Compound  Symmetry  Case  Method  Remark  Formation enthalpy [eV/atom]
Co3Al4  R-3m  -  DFT (r2SCAN)  -  -0.41
Cd4OSe3  Pmn21  -  DFT (PBEsol)  -  -0.65
Cs2Ga3  I4/mmm  -  WC  doubtful: it includes the strain energy of another functional's geometry  -0.16
Sb6Se4Te5  C2/m  sheet, 1 layer  r2SCAN+rVV10+SOC  doubtful: it includes the strain energy of another functional's geometry  -0.12
Ag5Cu3  C2/m  -  SevenNet-l3i5 (machine-learned potential)  -  0.05
In4Sn4Bi3Sb  P3m1  -  hybrid DFT (HSE06)  doubtful: it includes the strain energy of another functional's geometry  0.06
Ag2TcBr6  R-3  sheet, 1 layer  optB88-vdW  -  -0.57
K2SnF6  P-3m1  -  SevenNet-l3i5 (machine-learned potential)  -  -2.79
Zr3IrRh2Zn3  P-62m  -  hybrid DFT (HSE06)  doubtful: it includes the strain energy of another functional's geometry  -0.72
Mg3CdTi4N8  P1  -  DFT (PBEsol)  -  -1.23
Hf4CuZn  P4/mcc  -  hybrid DFT (HSE06)  doubtful: it includes the strain energy of another functional's geometry  -0.04
LaZrAs  P4/nmm  -  PET-MAD-S 1.6 (machine-learned potential)  -  -1.15
Zr4CoAg  P4/mcc  -  DFT (r2SCAN)  -  -0.11
Ba4IrRh3Sb4F4  I-42m  -  DFT-LDA  doubtful: it includes the strain energy of another functional's geometry  -1.97
Rh2MoO6  P4_2/mnm  -  DFT (PBEsol)  -  -1.32
Ba4Mg5La  P4/mmm  -  hybrid DFT (HSE06)  doubtful: it includes the strain energy of another functional's geometry  -0.07
Ba3NiRu2Ir3Sb6  F222  -  BEEF-vdW  doubtful: it includes the strain energy of another functional's geometry  -0.45
At2Br  C2  sheet, 1 layer  r2SCAN+D3(BJ)  -  -0.33
BeP2  P21/c  -  DFT (r2SCAN)  -  -0.40
Y3Sc2  R-3m  -  hybrid DFT (HSE06)  doubtful: it includes the strain energy of another functional's geometry  0.10
ordered HgSe0.2Te0.8  I-4  -  DFT (r2SCAN)  -  -0.20
Zr2TiPd5  I4/mmm  -  DFT (r2SCAN)  -  -0.72
CuAg3Zn2Si2S8  P1  -  DFT (r2SCAN)  -  -0.62
Ni2BiSbAs2  P2_1  -  DFT (PBEsol)  -  -0.19